the 180° domain wall on (10-10) in wurtzite Al0.833Zn0.083Ti0.083N, the zigzag inversion boundary IDB*, one random arrangement of 216 sites
functional: r2SCAN+rVV10
remark: not checked against measurements
wall energy: 235 mJ/m²
mean barrier for the wall to move one step, held flat: 395 mJ/m²

isolated neutral N–Cu diatomic system, energies in the center-of-mass system, classical scattering by the repulsive branch of the lowest state identified
functional: scalar-relativistic CCSD(T)
remark: not checked against measurements
momentum-transfer cross section (at 100 eV): 2.02 Å²
momentum-transfer cross section (at 300 eV): 1.14 Å²
momentum-transfer cross section (at 1000 eV): 0.567 Å²
momentum-transfer cross section (at 3000 eV): 0.243 Å²

the reaction SiF(CH3)2* → Si(CH3)2* + F* on Ir(111)
functional: optB88-vdW//rev-vdW-DF2
remark: not checked against measurements
reaction energy (each species adsorbed separately): 1.08 eV

free-standing (111) slab of polar orthorhombic (Pca21) Hf0.5Zr0.5O2 with 5 cation layers, polar axis c, Hf and Zr in alternate planes, at +3% biaxial strain, with 1 × (OH⁻ added on the positive face and H⁺ added on the negative face) per 48 Å² cell
functional: one-shot HSE06 on r2SCAN+rVV10 orbitals and geometries
remark: not checked against measurements; sensitive to the arrangement of H; the k-mesh can miss a band edge
electron affinity (from the bulk band edge, polarization's positive face): 2.17 eV
electron affinity (from the bulk band edge, polarization's negative face): 1.24 eV

reaction Al(CH3CH(CH2)CH3)(Me-amd)* → Al(Me-amd)* + CH3CH(CH2)CH3* on Al-terminated RuAl(100), Me-amd: N,N'-dimethylacetamidinate
functional: harmonic transition-state theory on r2SCAN+rVV10//rev-vdW-DF2
remark: the same calculation in rev-vdW-DF2 missed its lab check on barriers; the barrier may be far too high, as the path may not begin at the reactant's lowest pose
log10 of the forward rate constant in s⁻¹ (200 °C): 2.1
log10 of the forward rate constant in s⁻¹ (300 °C): 4.2
log10 of the forward rate constant in s⁻¹ (400 °C): 5.7
log10 of the backward rate constant in s⁻¹ (300 °C, per site at unit coverages): 8.3

gas-phase reaction Al(CH3CH(CH2)CH3)2(Me-amd) → Al(CH3CH(CH2)CH3)2 + Me-amd, Me-amd: N,N'-dimethylacetamidinate
functional: a collision-limit estimate on ωB97M(2)//PBE0-D3(BJ) with Lindemann falloff
remark: not checked against measurements
log10 of an upper bound on the rate constant in s⁻¹ (300 °C, in 100 Pa of N2): -25.9

an extra Ru atom in amorphous sp²-bonded BN, charge +1, Fermi level at mid-gap, mean over cells' lowest sites
functional: DFT (r2SCAN)
remark: not checked against measurements; the glass is a bond-switching model; the glass settled further in some cells
solution energy (against bulk Ru): 2.72 eV
solution energy (against a free Ru atom): -3.55 eV

gas-phase reaction TeMe2 + H2O → TeMe(OH) + CH4
functional: transition-state theory on ωB97M(2)//PBE0-D3(BJ)
remark: not checked against measurements; the barrier from the reactants' complex may be much higher
log10 of the rate per molecule in s⁻¹ under 100 Pa of the co-reactant (200 °C): -26.2
log10 of the rate per molecule in s⁻¹ under 100 Pa of the co-reactant (300 °C): -21.1
log10 of the rate per molecule in s⁻¹ under 100 Pa of the co-reactant (400 °C): -17.5